Relaxed structures from a DFT study of these cases:
- C on Ga's site with added H near the interface of Si3N4 on the polar faces of GaN
- C on Ga's site near the interface of Si3N4 on the polar faces of GaN

They can include metastable forms and reference structures, such as a clean host or a free molecule. Learned potentials proposed many of the starting structures, and made any amorphous part.

A periodic cell (CGa74H21N146Si50, net moment 1 μB), relaxed in r2SCAN:
292
Lattice="11.4786 0 0 -0.4415 11.4701 0 -0.2932 -0.2245 23.9293" pbc="T T T"
H 7.295 10.254 0.046
N 10.162 1.223 0.455
N 0.036 6.626 0.539
N 9.182 4.405 0.702
N 6.992 1.961 0.805
N 3.835 2.709 0.848
N 0.758 3.569 0.848
N 6.133 4.977 0.781
N 10.543 9.635 0.781
N 4.3 11.084 0.786
N 1.68 0.421 0.876
N 3.05 5.78 0.892
N 8.294 7.348 0.923
N 5.274 8.075 0.92
N 2.161 8.853 0.867
N 7.428 10.388 1.039
Ga 8.741 2.49 1.256
Ga 10.13 7.833 1.301
Ga 9.244 10.963 1.342
Ga 6.532 0.263 1.442
Ga 0.399 1.68 1.372
Ga 5.691 3.165 1.418
Ga 10.95 4.882 1.437
Ga 4.75 6.258 1.429
Ga 1.769 7.025 1.39
Ga 0.83 10.175 1.422
Ga 3.372 0.896 1.467
Ga 2.58 4.081 1.475
Ga 7.847 5.561 1.483
Ga 3.921 9.333 1.503
Ga 7.009 8.599 1.598
N 8.8 2.488 3.278
N 10.105 7.837 3.256
N 9.237 10.903 3.338
N 6.534 0.186 3.401
N 3.467 0.939 3.42
N 0.352 1.745 3.352
N 5.654 3.26 3.381
N 2.565 3.998 3.418
N 10.965 4.853 3.373
N 7.886 5.564 3.418
N 4.806 6.312 3.402
N 1.663 7.084 3.393
N 3.918 9.354 3.424
N 0.788 10.105 3.412
N 7.031 8.587 3.511
Ga 1.668 0.443 4
Ga 10.096 1.216 4.003
Ga 7.011 1.988 3.961
Ga 3.897 2.73 4.037
Ga 0.796 3.516 4.01
Ga 9.21 4.249 3.986
Ga 6.104 5.032 4.031
Ga 3.009 5.803 3.994
Ga -0.099 6.64 4.05
Ga 2.131 8.857 4.031
Ga 10.514 9.569 4.013
Ga 7.455 10.424 4.016
Ga 8.419 7.342 4.053
Ga 5.24 8.072 4.072
Ga 4.345 11.153 4.061
N 7.004 1.983 5.932
N 9.212 4.243 5.934
N 1.642 0.412 5.974
N 10.103 1.145 5.967
N 3.891 2.745 5.988
N 0.777 3.553 5.966
N 6.146 5.07 5.973
N 2.969 5.827 5.96
N 5.289 8.084 6.004
N 2.155 8.875 5.974
N 7.453 10.413 5.962
N 4.342 11.156 6.003
N -0.316 6.82 6.066
N 8.681 7.433 6.058
N 10.45 9.28 6.056
Ga 6.555 0.21 6.609
Ga 3.427 0.949 6.627
Ga 0.366 1.732 6.634
Ga 8.767 2.448 6.59
Ga 5.68 3.252 6.595
Ga 2.561 4.03 6.61
Ga 10.929 4.834 6.605
Ga 7.946 5.561 6.575
Ga 4.771 6.306 6.606
Ga 1.658 7.129 6.607
C 10.098 7.855 6.584
Ga 7.077 8.633 6.591
Ga 3.927 9.366 6.62
Ga 0.791 10.077 6.64
Ga 9.214 10.819 6.629
N 10.097 7.858 8.153
N 8.759 2.481 8.537
N 5.665 3.236 8.543
N 10.985 4.786 8.538
N 7.879 5.555 8.493
N 4.78 6.287 8.546
N 1.713 7.093 8.53
N 7.002 8.627 8.515
N 6.546 0.191 8.565
N 3.44 0.962 8.579
N 0.386 1.726 8.6
N 2.573 4.017 8.562
N 3.898 9.353 8.554
N 0.819 10.136 8.589
N 9.213 10.891 8.569
Ga 8.358 7.353 9.033
Ga 9.2 4.284 9.127
Ga -0.075 6.612 9.05
Ga 5.238 8.076 9.14
Ga 10.088 1.216 9.198
Ga 6.989 1.976 9.194
Ga 3.894 2.748 9.219
Ga 0.832 3.511 9.244
Ga 6.122 5.016 9.153
Ga 3.007 5.797 9.199
Ga 2.142 8.858 9.231
Ga 10.544 9.649 9.215
Ga 7.439 10.397 9.199
Ga 4.317 11.141 9.184
Ga 1.703 0.44 9.287
N 9.198 4.335 11.042
N -0.078 6.657 10.983
N 8.376 7.385 10.96
N 10.065 1.239 11.134
N 6.144 4.99 11.1
N 3 5.806 11.14
N 5.254 8.045 11.071
N 4.277 11.096 11.117
N 6.993 1.961 11.159
N 3.897 2.761 11.173
N 0.826 3.535 11.235
N 2.155 8.838 11.177
N 7.43 10.396 11.156
N 1.718 0.432 11.267
N 10.56 9.732 11.265
Ga 10.959 4.884 11.619
Ga 6.477 0.156 11.721
Ga 8.775 2.559 11.697
Ga 7.881 5.633 11.682
Ga 4.796 6.252 11.701
Ga 10.096 7.907 11.712
Ga 7.015 8.58 11.676
Ga 5.671 3.223 11.776
Ga 1.663 7.058 11.789
Ga 3.941 9.283 11.753
Ga 3.491 0.968 11.867
Ga 0.349 1.716 11.853
Ga 2.602 4.057 11.924
Ga 9.138 10.99 11.859
Ga 0.927 10.106 12.001
H 0.211 1.541 13.392
H 3.776 1.129 13.451
N 8.95 2.95 13.546
N 6.102 -0.008 13.551
N 10.8 5.209 13.557
N 8.093 5.782 13.601
N 5.014 6.099 13.597
N 10 7.825 13.61
N 6.989 8.274 13.569
N 1.399 7.128 13.718
N 4.063 8.678 13.738
N 2.952 4.273 13.798
N 9.022 -0.001 13.943
N 5.579 3.136 13.864
H -0.004 4.544 13.969
N 1.571 9.813 13.96
H 6.551 3.382 14.088
Si 9.156 4.576 14.059
Si 8.405 7.421 14.135
H 4.267 9.615 14.123
Si 5.501 7.607 14.184
Si -0.216 6.84 14.252
H 0.443 2.666 14.441
Si 4.558 4.646 14.354
Si 2.385 8.332 14.472
H 9.322 10.969 14.484
Si 5.589 1.326 14.572
Si 6.96 11.178 14.623
Si 8.833 1.715 14.711
N 0.549 3.405 15.142
N 7.25 1.378 15.279
Si 2.174 3.901 15.264
Si 0.895 10.595 15.251
N 1.519 0.803 15.506
N 9.209 4.34 15.728
N 10.67 10.641 15.678
N 3.365 2.732 15.848
N 8.471 7.857 15.845
N 4.652 0.451 15.905
N 10.095 1.839 15.91
N 5.698 7.645 15.897
N 6.589 10.169 15.926
N -0.386 6.788 16.004
N 4.71 4.826 16.086
Si 10.612 3.463 16.163
N 2.806 8.033 16.162
Si -0.106 0.803 16.28
Si 3.018 1.17 16.281
H 9.046 5.127 16.342
N 1.954 5.25 16.396
Si 7.041 8.584 16.439
Si 9.806 7.582 16.891
Si 4.377 7.918 16.893
N 1.29 10.023 16.895
Si 5.269 10.857 16.917
Si 4.538 3.334 16.98
H 6.42 2.051 17.064
Si 0.5 5.75 17.147
Si 3.448 5.386 17.202
Si -0.363 10.194 17.298
N 4.249 9.567 17.527
N 11.069 4.207 17.608
Si 2.512 9.158 17.598
N 5.695 2.353 17.722
H 6.809 6.038 17.838
N 2.595 1.344 17.931
N 10.302 8.911 17.937
N -0.146 0.312 18.003
N 9.396 6.431 18.083
N 4.067 6.691 18.099
N 6.853 0.112 18.174
N 3.497 3.994 18.199
N 7.088 8.759 18.152
H 2.048 0.603 18.343
H 8.744 2.132 18.649
N 0.605 6.743 18.584
Si 7.927 5.985 18.794
Si 2.673 2.723 18.939
Si 7.372 10.353 18.882
Si 10.062 3.88 19.049
N 9.643 2.199 19.122
Si 5.916 1.268 19.154
N 8.355 4.42 19.339
N 2.109 8.842 19.335
Si 10.363 0.678 19.419
Si 10.566 6.506 19.369
N 8.979 10.665 19.505
Si 10.11 9.289 19.642
Si 6.503 8.118 19.72
Si 4.277 6.269 19.824
Si 1.606 7.261 19.938
N 4.978 -0.071 19.956
N 1.297 3.018 19.968
N 3.809 2.296 20.131
N 10.929 4.971 20.074
N 5.427 4.895 20.175
N 7.499 6.853 20.248
N 2.565 5.852 20.27
N 9.899 7.763 20.318
N 4.895 7.916 20.273
N 6.64 9.747 20.32
N 6.4 2.468 20.374
Si 7.116 4.033 20.442
N 2.142 0.312 20.514
Si 1.124 4.644 20.613
N -0.027 9.882 20.595
Si 1.718 10.056 20.583
Si 3.776 0.734 20.802
Si 4.896 3.362 20.765
Si 4.78 9.728 20.806
N 10.987 0.931 21.138
Si 1.129 1.591 21.059
H -0.388 10.693 21.114
Si 8.694 7.365 21.473
H 0.164 8.223 21.52
N 0.706 7.36 21.56
N 3.137 9.868 21.679
Si 7.256 10.087 21.922
N 8.362 0.276 22.156
N 7.364 4.297 22.184
N 0.776 4.819 22.323
N 8.202 8.738 22.326
N 4.519 3.629 22.426
N 9.549 6.02 22.368
N 5.528 10.137 22.41
H 7.562 0.817 22.508
N 4.075 0.93 22.481
Si 9.805 1.249 22.506
N 1.671 2.29 22.548
N 10.118 3.027 22.534
H 5.494 6.113 22.579
Si -0.158 6.229 22.646
Si 8.968 4.392 22.849
Si 5.789 4.716 22.957
Si 4.048 10.816 22.963
Si 3.427 2.397 23.055
Si 0.378 3.346 23.052
H 10.198 9.428 23.688
H 7.914 7.275 23.843
H 5.036 7.91 23.83
H 1.912 8.629 23.773

A periodic cell (CGa74H21N146Si50, net moment 1 μB), relaxed in r2SCAN:
292
Lattice="11.4786 0 0 -0.4415 11.4701 0 -0.2932 -0.2245 23.9293" pbc="T T T"
H 7.24 10.221 0.038
N 10.161 1.228 0.442
N 0.032 6.625 0.546
N 9.182 4.4 0.697
N 1.691 0.433 0.829
N 6.993 1.951 0.801
N 3.838 2.711 0.846
N 0.759 3.567 0.845
N 6.132 4.975 0.78
N 2.173 8.843 0.848
N 10.548 9.641 0.758
N 4.302 11.079 0.787
N 3.047 5.78 0.9
N 8.304 7.346 0.932
N 5.281 8.07 0.932
N 7.418 10.375 1.021
Ga 8.739 2.486 1.253
Ga 10.137 7.851 1.319
Ga 9.234 10.964 1.311
Ga 6.535 0.253 1.446
Ga 0.404 1.671 1.36
Ga 5.693 3.159 1.412
Ga 10.947 4.875 1.431
Ga 4.749 6.255 1.433
Ga 1.765 7.025 1.396
Ga 0.847 10.183 1.383
Ga 3.373 0.894 1.46
Ga 2.581 4.079 1.474
Ga 7.848 5.555 1.476
Ga 3.922 9.328 1.507
Ga 7.017 8.594 1.612
N 0.359 1.736 3.337
N 8.794 2.488 3.268
N 10.118 7.878 3.268
N 0.836 10.124 3.341
N 9.224 10.938 3.277
N 6.541 0.172 3.403
N 3.484 0.939 3.408
N 5.659 3.25 3.374
N 2.568 3.995 3.416
N 10.957 4.838 3.362
N 7.882 5.551 3.406
N 4.801 6.307 3.406
N 1.65 7.077 3.403
N 3.922 9.342 3.429
N 7.045 8.575 3.526
Ga 1.687 0.442 3.998
Ga 10.097 1.22 3.999
Ga 7.013 1.974 3.959
Ga 3.901 2.725 4.031
Ga 0.798 3.502 3.995
Ga 9.202 4.238 3.985
Ga 6.098 5.021 4.018
Ga 3.001 5.801 3.995
Ga -0.125 6.632 4.028
Ga 8.441 7.323 4.03
Ga 2.117 8.863 4.028
Ga 10.55 9.669 4.019
Ga 7.484 10.421 4.015
Ga 5.248 8.067 4.077
Ga 4.35 11.144 4.061
N 6.992 1.957 5.932
N 9.185 4.214 5.936
N 10.564 9.707 5.896
N 1.712 0.467 5.963
N 10.092 1.221 5.958
N 3.896 2.747 5.981
N 0.801 3.513 5.95
N 6.092 5.03 5.961
N 2.945 5.826 5.963
N 11.104 6.637 6.023
N 8.646 7.251 6.014
N 5.297 8.069 6.011
N 2.13 8.868 5.974
N 7.485 10.393 5.964
N 4.35 11.139 6.004
Ga 6.571 0.173 6.606
Ga 3.453 0.956 6.626
Ga 0.38 1.706 6.622
Ga 8.749 2.434 6.594
Ga 5.666 3.219 6.596
Ga 2.564 4.019 6.608
Ga 10.931 4.695 6.617
Ga 7.862 5.458 6.584
Ga 4.75 6.296 6.605
Ga 1.624 7.128 6.606
Ga 7.097 8.618 6.591
Ga 3.909 9.35 6.616
Ga 0.761 10.141 6.61
Ga 9.281 10.858 6.604
C 9.935 7.198 6.684
N 9.968 7.349 7.995
N 8.747 2.469 8.544
N 5.657 3.209 8.544
N 10.991 4.714 8.549
N 7.828 5.5 8.501
N 4.768 6.275 8.545
N 1.691 7.087 8.526
N 7.012 8.613 8.511
N 6.556 0.166 8.566
N 3.458 0.957 8.581
N 0.395 1.705 8.599
N 2.573 4.008 8.563
N 3.891 9.338 8.552
N 0.824 10.155 8.594
N 9.229 10.905 8.574
Ga 8.316 7.307 9.048
Ga 9.188 4.265 9.133
Ga -0.069 6.558 9.065
Ga 5.235 8.069 9.131
Ga 10.09 1.216 9.203
Ga 6.986 1.955 9.195
Ga 3.894 2.737 9.223
Ga 6.092 4.986 9.164
Ga 2.994 5.793 9.195
Ga 2.117 8.866 9.226
Ga 7.476 10.389 9.197
Ga 4.324 11.126 9.178
Ga 1.72 0.436 9.291
Ga 0.84 3.477 9.254
Ga 10.567 9.716 9.368
N 9.192 4.338 11.048
N -0.086 6.652 10.988
N 8.375 7.379 10.965
N 10.065 1.255 11.143
N 6.136 4.987 11.108
N 2.993 5.811 11.138
N 5.256 8.043 11.064
N 4.283 11.09 11.115
N 6.99 1.957 11.162
N 3.899 2.767 11.177
N 0.827 3.533 11.244
N 2.143 8.847 11.181
N 7.447 10.396 11.164
N 1.736 0.446 11.279
N 10.579 9.816 11.435
Ga 10.954 4.881 11.628
Ga 6.483 0.146 11.718
Ga 8.771 2.564 11.7
Ga 7.877 5.632 11.692
Ga 4.79 6.253 11.702
Ga 10.103 7.946 11.696
Ga 7.017 8.582 11.675
Ga 3.937 9.277 11.743
Ga 5.672 3.22 11.784
Ga 1.656 7.066 11.788
Ga 3.507 0.973 11.864
Ga 0.353 1.715 11.863
Ga 2.6 4.06 11.926
Ga 9.13 11.027 11.924
Ga 0.948 10.131 12.056
H 0.209 1.527 13.4
N 6.104 -0.013 13.549
H 3.818 1.138 13.453
N 8.942 2.951 13.551
N 10.798 5.204 13.563
N 8.084 5.778 13.609
N 5.009 6.1 13.597
N 9.996 7.812 13.603
N 6.99 8.272 13.566
N 1.396 7.135 13.717
N 4.065 8.675 13.734
N 2.95 4.274 13.799
N 5.578 3.138 13.863
N 9.021 0.004 13.953
H -0.009 4.537 13.976
N 1.593 9.822 13.978
H 6.549 3.383 14.093
Si 9.153 4.576 14.065
Si 8.406 7.419 14.133
H 4.269 9.614 14.114
Si -0.22 6.84 14.25
Si 5.502 7.607 14.183
H 0.443 2.662 14.447
Si 4.557 4.647 14.354
Si 2.391 8.331 14.475
H 9.321 10.975 14.498
Si 5.575 1.322 14.563
Si 6.954 11.181 14.628
Si 8.824 1.722 14.72
N 0.548 3.402 15.147
N 7.24 1.379 15.279
Si 2.173 3.902 15.266
Si 0.9 10.596 15.263
N 1.517 0.805 15.511
N 9.207 4.338 15.734
N 10.672 10.641 15.681
N 3.366 2.732 15.848
N 8.472 7.858 15.844
N 4.649 0.448 15.905
N 10.091 1.839 15.915
N 5.698 7.646 15.896
N 6.589 10.17 15.928
N -0.386 6.789 16.004
N 4.71 4.827 16.086
Si 10.612 3.463 16.168
N 2.807 8.033 16.164
Si -0.108 0.804 16.284
Si 3.018 1.171 16.284
H 9.044 5.125 16.348
N 1.953 5.251 16.397
Si 7.042 8.584 16.439
Si 9.806 7.582 16.891
Si 4.379 7.919 16.894
N 1.29 10.023 16.904
Si 5.268 10.857 16.919
Si 4.538 3.334 16.981
H 6.416 2.048 17.06
Si 0.5 5.752 17.148
Si 3.448 5.387 17.202
Si -0.364 10.195 17.303
N 4.25 9.566 17.53
N 11.07 4.209 17.61
Si 2.513 9.157 17.603
N 5.694 2.352 17.721
H 6.81 6.039 17.838
N 2.595 1.346 17.934
N 10.301 8.911 17.939
N -0.146 0.313 18.006
N 9.396 6.432 18.084
N 4.068 6.691 18.099
N 6.854 0.113 18.174
N 3.497 3.995 18.199
N 7.089 8.759 18.153
H 2.049 0.605 18.346
N 0.605 6.744 18.586
H 8.743 2.134 18.652
Si 7.927 5.986 18.794
Si 2.672 2.726 18.941
Si 7.372 10.354 18.882
N 9.642 2.2 19.124
Si 10.062 3.881 19.052
Si 5.916 1.269 19.153
N 8.355 4.422 19.339
N 2.11 8.842 19.338
Si 10.362 0.68 19.423
Si 10.566 6.507 19.369
N 8.979 10.666 19.506
Si 10.109 9.289 19.645
Si 6.503 8.119 19.721
Si 4.277 6.271 19.826
Si 1.605 7.262 19.942
N 4.978 -0.069 19.956
N 1.294 3.021 19.966
N 3.807 2.298 20.134
N 10.928 4.973 20.076
N 5.427 4.897 20.174
N 7.5 6.854 20.249
N 2.565 5.853 20.271
N 9.899 7.764 20.319
N 4.895 7.917 20.274
N 6.64 9.748 20.32
N 6.399 2.47 20.372
Si 7.115 4.035 20.442
N 2.143 0.313 20.514
Si 1.123 4.647 20.614
N -0.028 9.883 20.597
Si 1.719 10.057 20.586
Si 3.776 0.735 20.803
Si 4.896 3.363 20.764
Si 4.781 9.73 20.807
N 10.988 0.932 21.139
Si 1.129 1.593 21.059
H -0.388 10.696 21.113
Si 8.694 7.366 21.474
H 0.164 8.226 21.524
N 0.705 7.363 21.565
N 3.138 9.869 21.679
Si 7.259 10.09 21.922
N 8.362 0.28 22.152
N 7.364 4.298 22.183
N 0.776 4.824 22.325
N 8.202 8.739 22.324
N 4.519 3.631 22.425
N 9.548 6.022 22.369
N 5.529 10.139 22.409
H 7.563 0.817 22.51
N 4.078 0.931 22.481
Si 9.803 1.254 22.504
N 1.675 2.298 22.543
N 10.121 3.032 22.527
H 5.495 6.115 22.581
Si -0.159 6.232 22.652
Si 8.97 4.393 22.846
Si 0.38 3.349 23.05
Si 5.788 4.717 22.956
Si 4.049 10.817 22.965
Si 3.428 2.398 23.053
H 10.191 9.414 23.666
H 5.048 7.905 23.842
H 1.942 8.595 23.756
H 7.928 7.28 23.852

A periodic cell (CGa74H21N146Si50, charge -3), relaxed in r2SCAN:
292
Lattice="11.4786 0 0 -0.4415 11.4701 0 -0.2932 -0.2245 23.9293" pbc="T T T"
H 7.288 10.262 0.036
N 10.174 1.203 0.439
N 0.057 6.609 0.512
N 9.184 4.39 0.674
N 1.693 0.396 0.841
N 6.994 1.948 0.785
N 3.843 2.689 0.842
N 0.777 3.54 0.823
N 6.152 4.959 0.773
N 3.085 5.748 0.825
N 2.175 8.845 0.83
N 10.545 9.613 0.785
N 4.305 11.072 0.781
N 8.309 7.343 0.92
N 5.277 8.063 0.905
N 7.427 10.382 1.028
Ga 8.742 2.471 1.271
Ga 1.811 7.005 1.347
Ga 10.156 7.805 1.334
Ga 0.41 1.649 1.367
Ga 5.701 3.151 1.43
Ga 10.957 4.844 1.413
Ga 4.765 6.241 1.427
Ga 0.836 10.154 1.422
Ga 9.249 10.95 1.355
Ga 6.536 0.259 1.456
Ga 3.369 0.878 1.479
Ga 2.592 4.073 1.471
Ga 7.867 5.552 1.484
Ga 3.922 9.32 1.504
Ga 7.012 8.592 1.591
N 0.363 1.702 3.337
N 8.795 2.485 3.282
N 10.979 4.774 3.31
N 1.739 7.068 3.307
N 10.149 7.782 3.279
N 9.233 10.889 3.339
N 6.527 0.188 3.405
N 3.459 0.924 3.426
N 5.662 3.256 3.385
N 2.58 3.983 3.405
N 7.903 5.562 3.411
N 4.837 6.299 3.386
N 3.916 9.349 3.42
N 0.785 10.078 3.402
N 7.026 8.591 3.494
Ga 1.662 0.401 4.028
Ga 10.097 1.209 3.999
Ga 7.019 1.986 3.984
Ga 3.904 2.716 4.047
Ga 0.812 3.473 4.011
Ga 9.233 4.253 3.996
Ga 6.134 5.03 4.047
Ga 3.043 5.787 4
Ga 0.004 6.533 4.019
Ga 8.429 7.35 4.045
Ga 2.122 8.826 4.031
Ga 10.505 9.535 4.022
Ga 7.451 10.423 4.027
Ga 5.239 8.066 4.069
Ga 4.341 11.142 4.074
N 7.011 1.996 5.949
N 9.243 4.272 5.943
N 0.131 6.387 5.854
N 1.63 0.332 5.999
N 10.094 1.18 5.96
N 3.92 2.712 5.996
N 0.844 3.412 5.961
N 6.209 5.078 5.987
N 3.11 5.767 5.952
N 8.531 7.552 6.036
N 5.242 8.097 6.002
N 2.125 8.841 5.976
N 7.415 10.449 5.972
N 4.329 11.148 6.016
N 10.318 9.338 6.059
Ga 6.531 0.235 6.627
Ga 3.406 0.928 6.638
Ga 0.379 1.673 6.649
Ga 8.776 2.492 6.598
Ga 5.696 3.27 6.605
Ga 2.587 4.004 6.597
Ga 11.036 4.768 6.557
Ga 8 5.622 6.607
Ga 4.829 6.297 6.619
Ga 1.728 7.028 6.555
Ga 6.983 8.688 6.608
Ga 3.875 9.359 6.63
Ga 9.166 10.896 6.649
C 9.72 8.14 6.67
Ga 0.723 9.999 6.694
N 10.07 7.734 7.884
N 10.996 4.792 8.526
N 7.901 5.641 8.53
N 1.735 7.108 8.512
N 6.99 8.667 8.536
N 6.531 0.218 8.588
N 3.416 0.969 8.597
N 0.382 1.732 8.623
N 8.751 2.526 8.551
N 5.667 3.27 8.558
N 2.578 4.031 8.563
N 4.793 6.313 8.565
N 3.874 9.372 8.573
N 0.732 10.118 8.646
N 9.196 10.953 8.576
Ga -0.074 6.65 8.954
Ga 9.206 4.338 9.118
Ga 8.432 7.483 9.121
Ga 10.079 1.245 9.214
Ga 6.989 2.005 9.2
Ga 3.892 2.763 9.214
Ga 0.83 3.527 9.236
Ga 6.152 5.059 9.159
Ga 3.009 5.816 9.191
Ga 5.234 8.105 9.155
Ga 2.097 8.876 9.239
Ga 7.452 10.43 9.22
Ga 4.304 11.157 9.186
Ga 1.664 0.418 9.304
Ga 10.399 9.566 9.382
N -0.101 6.702 10.939
N 9.181 4.369 11.051
N 6.13 5.018 11.111
N 2.989 5.837 11.145
N 8.318 7.387 11.056
N 5.237 8.082 11.093
N 4.274 11.123 11.133
N 10.05 1.286 11.155
N 6.985 1.986 11.174
N 3.896 2.792 11.185
N 0.817 3.57 11.24
N 2.128 8.882 11.204
N 7.442 10.43 11.189
N 1.731 0.479 11.308
Ga 10.946 4.936 11.588
N 10.576 9.882 11.585
Ga 6.481 0.174 11.724
Ga 8.766 2.599 11.698
Ga 7.858 5.651 11.713
Ga 4.784 6.283 11.699
Ga 10.08 8.008 11.661
Ga 6.999 8.618 11.708
Ga 3.501 1.006 11.839
Ga 5.672 3.26 11.779
Ga 1.632 7.094 11.766
Ga 3.917 9.308 11.757
Ga 0.339 1.753 11.856
Ga 2.587 4.088 11.916
Ga 9.13 11.06 11.951
Ga 0.926 10.166 12.087
H 0.179 1.587 13.4
N 6.089 -0.048 13.549
H 3.998 1.238 13.535
N 8.93 2.965 13.561
N 10.792 5.214 13.551
N 8.064 5.779 13.645
N 4.992 6.125 13.603
N 9.988 7.805 13.605
N 6.982 8.291 13.603
N 1.391 7.143 13.719
N 5.587 3.196 13.842
N 2.953 4.275 13.8
N 4.062 8.683 13.761
H -0.009 4.545 13.936
N 8.988 0.034 13.987
N 1.622 9.829 14.012
H 6.555 3.418 14.09
Si 9.149 4.586 14.066
Si 8.403 7.423 14.132
H 4.26 9.625 14.133
Si -0.229 6.847 14.237
Si 5.496 7.622 14.193
Si 4.565 4.658 14.339
H 0.434 2.672 14.427
Si 5.459 1.303 14.493
Si 2.391 8.33 14.482
H 9.292 10.995 14.505
Si 6.921 11.208 14.643
Si 8.778 1.738 14.727
N 0.55 3.397 15.145
N 7.18 1.4 15.266
Si 2.176 3.895 15.257
Si 0.901 10.594 15.274
N 1.504 0.805 15.513
N 9.215 4.346 15.738
N 10.671 10.632 15.686
N 3.363 2.717 15.846
N 4.616 0.41 15.923
N 10.071 1.842 15.918
N 5.696 7.641 15.911
N 8.473 7.866 15.852
N 6.573 10.175 15.938
N -0.384 6.789 16.004
N 4.708 4.819 16.081
Si 10.612 3.46 16.157
N 2.802 8.024 16.181
Si -0.126 0.802 16.27
Si 3.009 1.157 16.289
H 9.068 5.139 16.346
N 1.956 5.241 16.398
Si 7.038 8.589 16.433
Si 9.808 7.584 16.886
Si 4.377 7.91 16.905
N 1.292 10.032 16.923
Si 5.249 10.848 16.922
H 6.389 2.012 17.019
Si 4.541 3.323 16.964
Si 0.5 5.747 17.138
Si 3.453 5.375 17.197
Si -0.364 10.198 17.307
N 11.072 4.203 17.603
Si 2.511 9.149 17.605
N 4.249 9.55 17.551
N 5.693 2.336 17.703
H 6.816 6.037 17.825
N 2.582 1.342 17.934
N 10.307 8.909 17.942
N -0.156 0.316 17.998
N 9.401 6.432 18.081
N 4.071 6.675 18.102
N 6.856 0.107 18.174
N 3.505 3.983 18.191
N 7.091 8.756 18.152
H 2.028 0.607 18.346
H 8.745 2.13 18.624
N 0.608 6.735 18.579
Si 7.931 5.983 18.784
Si 2.676 2.72 18.934
Si 7.372 10.348 18.88
Si 10.061 3.876 19.038
Si 5.918 1.264 19.14
N 9.634 2.197 19.113
N 8.353 4.417 19.322
N 2.111 8.828 19.338
Si 10.361 0.68 19.416
Si 10.571 6.502 19.365
N 8.979 10.662 19.502
Si 10.11 9.285 19.644
Si 6.506 8.112 19.716
Si 4.281 6.258 19.822
N 4.98 -0.075 19.946
Si 1.609 7.247 19.935
N 1.296 3.012 19.951
N 3.811 2.289 20.125
N 10.929 4.963 20.062
N 5.429 4.885 20.161
N 7.501 6.845 20.239
N 2.569 5.839 20.262
N 9.899 7.758 20.313
N 4.9 7.905 20.272
N 6.64 9.74 20.316
N 6.402 2.463 20.355
Si 7.118 4.027 20.431
N 2.149 0.3 20.502
Si 1.122 4.632 20.606
N -0.025 9.875 20.595
Si 1.722 10.045 20.583
Si 3.78 0.726 20.796
Si 4.9 3.352 20.759
Si 4.783 9.725 20.803
Si 1.133 1.581 21.043
N 10.995 0.923 21.111
H -0.381 10.696 21.102
N 0.71 7.342 21.54
Si 8.698 7.352 21.471
H 0.172 8.207 21.511
N 3.141 9.859 21.671
Si 7.259 10.083 21.92
N 8.366 0.267 22.144
N 7.37 4.284 22.164
N 0.775 4.803 22.306
N 9.551 6.006 22.347
N 8.201 8.729 22.307
N 4.529 3.614 22.416
N 5.528 10.132 22.399
H 7.579 0.803 22.532
N 4.084 0.919 22.469
Si 9.824 1.224 22.517
N 1.687 2.281 22.521
N 10.128 3.011 22.511
H 5.503 6.087 22.565
Si -0.154 6.216 22.646
Si 8.974 4.373 22.838
Si 0.386 3.325 23.04
Si 5.8 4.695 22.961
Si 4.052 10.809 22.969
Si 3.435 2.383 23.055
H 1.932 8.652 23.737
H 10.198 9.402 23.692
H 7.941 7.269 23.841
H 5.031 7.898 23.815
